Simulation summary

| compound | symmetry | system | theory | remark | result |
|---|---|---|---|---|---|
| cubic perovskite TlNiF3 | - | (110) plane strained biaxially by -2% | PBEsol | doubtful: the result may have an error that comes from the set-up or the analysis | maximum atom-resolved spin moment 1.541 μB |
| ordered Pd5AuSe0.5S0.5 | I4/mmm | - | PBEsol | - | DOS within ~0.4 eV of EF 0.642 states/eV per atom |